Simulation summary

Within DD-RSH-CAM, Ir$_{Ti}$ in ordered PbZr$_{0.5}$Ti$_{0.5}$O$_{3}$ (space group R3m) is found to have a d$_{min}$(Ir–O), q = +1 of 1.82 angstrom, an off-center distance of the Ir dopant, charge state +1 of 0.16 angstrom, a d$_{min}$(Ir–O), q = 0 of 1.97 angstrom, an off-center distance of the Ir dopant, charge state 0 of 0.15 angstrom, a d$_{min}$(Ir–O), q = -1 of 2.03 angstrom and an off-center distance of the Ir dopant, charge state -1 of 0.16 angstrom.